Calculated properties

WC run on Si (remark: without LO-TO splitting) finished: highest optical phonon frequency at Γ = 509 1/cm; vs observed: highest zone-centre phonon 520 cm⁻¹ (Raman scattering)